Calculated properties

amorphous SiO₂ film surface with an areal OH density of 4.1/nm², reaction [CHO2]* + MoO2Cl2 → Cl* + [CHO2]MoO2Cl at a full inhibitor layer of HCOOH (bound by HCOOH + OH* → CHO2* + H2O; 4.1 per nm²), surface cell area 1.45 nm², p = 10 Pa by transition-state theory on rev-vdW-DF2//r²SCAN+rVV10 (remark: not checked against measurements; an unconfirmed saddle; one patch of a glass that a learned potential made; the slab has a lower form; with estimated vibrations) => Arrhenius activation energy Ea with the adsorbed state as initial state, T = 400 °C 1.83 eV, log10 of the rate constant from the adsorbed state in s⁻¹ at 400 °C -1.3, log10(k_rev/s⁻¹) at 400 °C 4.4, log10 of the reactive uptake coefficient at 400 °C -13.3
amorphous Si₃N₄ surface with 4.3 NH₂ nm⁻² and 4.3 NH nm⁻², reaction N-H* + HfCp(NMe2)3 → N-Hf(C5H5)(NMe2)2* + HNMe2 (HfCp(NMe2)3 = (cyclopentadienyl)tris(dimethylamido)hafnium) at a full inhibitor layer of CF3COOH (bound by CF3COOH + NH2* → C2O2F3* + NH3; 3.4 per nm²), less one molecule per cell,, surface cell area 1.16 nm², p = 10 Pa by transition-state theory on r²SCAN+rVV10 (remark: not checked against measurements; an unconfirmed saddle; its edge-sharing tetrahedra may be unusually reactive; one patch of a glass that a learned potential made; the slab has a lower form; with estimated vibrations) => Arrhenius activation energy Ea with the adsorbed state as initial state, T = 250 °C 1.55 eV, log10(ν / s⁻¹) of the reaction out of the adsorbed state at 250 °C 8.8, log10 of the rate constant from the adsorbed state in s⁻¹ at 250 °C -6.1, log10(k_rev/s⁻¹) at 250 °C 10.7, log10 of the reactive uptake coefficient at 250 °C -16.4
amorphous Al₂O₃ film surface with an areal OH density of 7.2/nm², reaction [C6H6N]* + Ru(tmm)(CO)3 → [C6H6N]Ru(tmm)(CO)2* + CO (Ru(tmm)(CO)3 = tricarbonyl(trimethylenemethane)ruthenium) at a full inhibitor layer of aniline (bound by aniline + OH* → C6H6N* + H2O; 4.5 per nm²), less one molecule per cell,, surface cell area 1.11 nm², p = 10 Pa by transition-state theory on r²SCAN+rVV10 (remark: not checked against measurements; an unconfirmed saddle; one patch of a glass that a learned potential made; the slab has a lower form; with estimated vibrations) => Arrhenius activation energy Ea with the adsorbed state as initial state, T = 250 °C 1.71 eV, log10(ν / s⁻¹) of the reaction out of the adsorbed state at 250 °C 12.0, log10 of the rate constant from the adsorbed state in s⁻¹ at 250 °C -4.5, log10(k_rev/s⁻¹) at 250 °C 9.4, log10 of the reactive uptake coefficient at 250 °C -18.1
bare (100) face of TiN, reaction MoCl5 → MoCl4* + Cl* at a full inhibitor layer of benzotriazole (bound by benzotriazole → C6H4N3* + ½ H2; 5.0 per nm²), surface cell area 1.78 nm², p = 10 Pa by transition-state theory on rev-vdW-DF2//r²SCAN+rVV10 (remark: not checked against measurements; from a constrained structure, not a true saddle; its electronic state is in doubt; the adsorbed precursor is ionized, so this holds only at about one per cell; with estimated vibrations) => Arrhenius activation energy Ea with the adsorbed state as initial state, T = 400 °C 4.86 eV, log10 of the rate constant from the adsorbed state in s⁻¹ at 400 °C -25.6
AlN(0001) with a mixed 3:1 NH₂:NH₃ termination, one group on every top Al atom, reaction N-H* + MoO2(acac)2 → N-MoO2(acac)* + Hacac (MoO2(acac)2 = bis(acetylacetonato)dioxomolybdenum), surface cell area 1.00 nm², p = 10 Pa by transition-state theory on rev-vdW-DF2//r²SCAN+rVV10 (remark: this method missed its lab check on sticking probabilities; a higher saddle may lie on the way; an unconfirmed saddle; an upper limit; crowded by its periodic images; from a constrained structure, not a true saddle; the polar slab has an unscreened field) => Arrhenius activation energy Ea with the adsorbed state as initial state, T = 250 °C 1.85 eV, log10 of the rate constant from the adsorbed state in s⁻¹ at 250 °C -6.1
bare Ru(0001), reaction Ru(EtCp)2 → C14H17Ru* + H* (by C-H scission; Ru(EtCp)2 = bis(ethylcyclopentadienyl)ruthenium) at a full inhibitor layer of 1-hexyne (bound by BuCCH → C6H9* + ½ H2; 6.3 per nm²), 1.57 nm² cell, gas at 10 Pa by transition-state theory on optB88-vdW//r²SCAN+rVV10 (remark: not checked against measurements; a surface atom is drawn up, over an unknown barrier; from a constrained structure, not a true saddle; with estimated vibrations) => Arrhenius activation energy Ea with the adsorbed state as initial state, T = 250 °C 5.06 eV, log10 of the rate constant from the adsorbed state in s⁻¹ at 250 °C -35.9, log10 of the reactive uptake coefficient at 250 °C -47.7
bare W(110), reaction Hf(OtBu)4 → C16H35HfO4* + H* (by C-H scission; Hf(OtBu)4 = tetrakis(tert-butoxo)hafnium) at a full inhibitor layer of ethanol (bound by EtOH → C2H5O* + ½ H2; 6.7 per nm²), 1.48 nm² cell, gas at 10 Pa by transition-state theory on r²SCAN+rVV10 (remark: not checked against measurements; an unconfirmed saddle; with estimated vibrations) => Arrhenius activation energy Ea with the adsorbed state as initial state, T = 250 °C 2.36 eV, log10(ν / s⁻¹) of the reaction out of the adsorbed state at 250 °C 9.7, log10 of the rate constant from the adsorbed state in s⁻¹ at 250 °C -13.0, log10 of the reactive uptake coefficient at 250 °C -27.3
bare Cu(111) slab, reaction Zr(NMe2)4 → C8H23N4Zr* + H* (by C-H scission; Zr(NMe2)4 = tetrakis(dimethylamido)zirconium) at a full inhibitor layer of butanethiol (bound by BuSH → C4H9S* + ½ H2; 6.1 per nm²), surface cell area 1.48 nm², p = 10 Pa by transition-state theory on rev-vdW-DF2//r²SCAN+rVV10 (remark: not checked against measurements; a surface atom is drawn up, over an unknown barrier; from a constrained structure, not a true saddle; with estimated vibrations) => Arrhenius activation energy Ea with the adsorbed state as initial state, T = 250 °C 3.13 eV, log10 of the rate constant from the adsorbed state in s⁻¹ at 250 °C -19.4, log10 of the reactive uptake coefficient at 250 °C -35.4
bare Mo(110) slab, reaction ZnEt2 → C4H9Zn* + H* (by C-H scission; ZnEt2 = diethylzinc), surface cell area 1.12 nm², p = 10 Pa by transition-state theory on optB88-vdW//r²SCAN+rVV10 (remark: r2SCAN+rVV10 missed its lab check on sticking probabilities; with estimated vibrations) => Arrhenius activation energy Ea with the adsorbed state as initial state, T = 250 °C 0.18 eV, log10 of the rate constant from the adsorbed state in s⁻¹ at 250 °C 11.6, log10 of the reactive uptake coefficient at 250 °C 0.0
amorphous HfO₂ film surface with an areal OH density of 6.7/nm², reaction O-H* + Ru(EtCp)2 → O-Ru(EtCp)* + EtCpH (Ru(EtCp)2 = bis(ethylcyclopentadienyl)ruthenium) at a full inhibitor layer of aniline (bound by aniline + OH* → C6H6N* + H2O; 4.2 per nm²), surface cell area 1.19 nm², p = 10 Pa by transition-state theory on rev-vdW-DF2//r²SCAN+rVV10 (remark: not checked against measurements; from a constrained structure, not a true saddle; one patch of a glass that a learned potential made; with estimated vibrations) => Arrhenius activation energy Ea with the adsorbed state as initial state, T = 250 °C 5.33 eV, log10 of the rate constant from the adsorbed state in s⁻¹ at 250 °C -38.9, log10 of the reactive uptake coefficient at 250 °C -51.6